Computed values

[r2SCAN] SrAl2SnO6 (I-42m): enthalpy of formation = -2.68 eV per atom
[WC] Li7HfO6 (R3) (remark: doubtful: it includes the strain energy of another functional's geometry): enthalpy of formation = -2.15 eV per atom
[PBE] TiZn2 Laves phase (remark: doubtful: it includes the strain energy of another functional's geometry): enthalpy of formation = -0.15 eV per atom
[PBE+U] Ba2NiSe3O9 (P-1): enthalpy of formation = -2.00 eV per atom
[SevenNet-l3i5 (machine-learned potential)] Si2CO6 (C222): enthalpy of formation = -2.08 eV per atom
[r2SCAN] La2FeAlO6 (Fm-3m): enthalpy of formation = -3.15 eV per atom
[r2SCAN] InCu7O4 (C2/m): enthalpy of formation = -0.49 eV per atom
[PBE] Lu5Ni19B6 (P6/mmm): enthalpy of formation = -0.51 eV per atom
[SevenNet-l3i5 (machine-learned potential)] CdSiN2 (P-6m2) (remark: doubtful: it includes the strain energy of another functional's geometry): enthalpy of formation = 0.97 eV per atom
[optB88-vdW] InB7N8 (Cmm2) (remark: doubtful: it includes the strain energy of another functional's geometry): enthalpy of formation = -1.01 eV per atom
[PBE] SrBaZr2O6 (Amm2): enthalpy of formation = -3.30 eV per atom
[rSCAN] In8Te3Se3S2 (Pm) (remark: doubtful: it includes the strain energy of another functional's geometry): enthalpy of formation = -0.58 eV per atom
[PBEsol] Pt2GeSi (Pmc21): enthalpy of formation = -0.58 eV per atom
[MACE-MPA-0 (machine-learned potential)] Hf4Zr2C3N3 (Cm): enthalpy of formation = -1.44 eV per atom
[r2SCAN] ZrTi3O8 (Immm): enthalpy of formation = -3.43 eV per atom
[r2SCAN] TiAlCu2 (P4mm) (remark: doubtful: it includes the strain energy of another functional's geometry): enthalpy of formation = -0.21 eV per atom
[PBE] Zr3Co2Ni2Si5 (Pmm2): enthalpy of formation = -0.53 eV per atom
[r2SCAN+rVV10] SrTiO3 (P4mm): enthalpy of formation = -3.53 eV per atom [experiment: SrTiO3 (cubic, Pm-3m): formation enthalpy -1684 kJ/mol]
[RPBE] CoCuIn (P3m1) (remark: doubtful: it includes the strain energy of another functional's geometry): enthalpy of formation = 0.28 eV per atom
[PBE+D3(BJ)] InBNP (R3m): enthalpy of formation = -0.20 eV per atom
[PBE+U] Li2FeF4 (P4122): enthalpy of formation = -2.93 eV per atom
[PBEsol] ScTaH2 (Pmmm): enthalpy of formation = -0.34 eV per atom
[PBEsol] GaAlN2 (P3m1), P3m1 ordering, 12% unlike pairs: enthalpy of formation = -1.07 eV per atom
[PET-MAD-S 1.6 (machine-learned potential)] ScGaAl2Sb4 (Cm): enthalpy of formation = -0.29 eV per atom